First-principles data

At the r2SCAN+rVV10 level, rhombohedral Tl4Pu3ZrS8 (#166) shows a NN Zr–S separation of 2.61 angstrom, a NN Pu–S separation of 2.78 angstrom and a NN Tl–S separation of 3.17 angstrom.
According to r2SCAN+U, monoclinic Ac2TiVO6 (#14) has a NN Ti–O separation of 1.97 angstrom, a NN V–O separation of 2.08 angstrom and a NN Ac–O separation of 2.54 angstrom.
According to r2SCAN+U+rVV10, cubic Fr2AgMoCl6 (#225) has a NN Mo–Cl separation of 2.48 angstrom, a NN Ag–Cl separation of 2.71 angstrom and a NN Fr–Cl separation of 3.68 angstrom.
According to r²SCAN, orthorhombic ZrO2 (#61) has a NN Zr–O separation of 2.04 angstrom.
According to r2SCAN+rVV10, orthorhombic La4BiSe2S (#74) has a NN La–Se separation of 3.00 angstrom, a NN La–S separation of 3.02 angstrom and a NN La–Bi separation of 3.18 angstrom.
According to r²SCAN, orthorhombic Mg3Ni2Ge3 (#63) has a NN Ni–Ge separation of 2.33 angstrom, a NN Mg–Ge separation of 2.79 angstrom and a NN Mg–Ni separation of 2.79 angstrom.
According to r2SCAN+rVV10, trigonal ordered Cs0.5K1.5NaSb (#156) has a NN Na–Sb separation of 3.25 angstrom, a NN K–Sb separation of 3.63 angstrom, a K–K nearest-neighbor distance of 3.64 angstrom, a NN K–Na separation of 3.64 angstrom and a NN Cs–K separation of 3.78 angstrom.
According to r2SCAN+rVV10, monoclinic Sn2SiS4 (#11) has a NN Si–S separation of 2.12 angstrom and a NN Sn–S separation of 2.57 angstrom.
At the r²SCAN level, Sr2RuGa6 (P-3m1) shows a NN Ru–Ga separation of 2.56 angstrom and a NN Sr–Ga separation of 3.16 angstrom.
According to r²SCAN, hexagonal Mg3RhIn3 (#194) has a NN Rh–In separation of 2.76 angstrom and a NN Mg–Rh separation of 2.77 angstrom.
At the r2SCAN+rVV10 level, monoclinic K2CaThSe4 (#10) shows a NN Th–Se separation of 2.88 angstrom, a NN Ca–Se separation of 2.98 angstrom and a NN K–Se separation of 3.25 angstrom.
According to r²SCAN, tetragonal YNi4Cu8 (#139) has a Ni–Ni nearest-neighbor distance of 2.38 angstrom, a NN Ni–Cu separation of 2.39 angstrom, a Cu–Cu nearest-neighbor distance of 2.44 angstrom and a NN Y–Cu separation of 2.91 angstrom.
At the r2SCAN+rVV10 level, C12H8Br2S (Pc) shows a NN C–H separation of 1.08 angstrom, a C–C nearest-neighbor distance of 1.35 angstrom, a NN C–S separation of 1.72 angstrom and a NN C–Br separation of 1.87 angstrom.
At the r2SCAN+rVV10 level, tetragonal Rb2HgSnSe4 (#121) shows a NN Sn–Se separation of 2.55 angstrom, a NN Hg–Se separation of 2.72 angstrom and a NN Rb–Se separation of 3.48 angstrom.
According to r²SCAN, Ca2RuSn2 (C2/m) has a NN Ru–Sn separation of 2.61 angstrom, a NN Ca–Sn separation of 3.14 angstrom and a NN Ca–Ru separation of 3.22 angstrom.
According to r²SCAN, tetragonal CuFeAlSe4 (#91) has a NN Cu–Se separation of 2.37 angstrom, a NN Fe–Se separation of 2.46 angstrom and a NN Al–Se separation of 2.53 angstrom.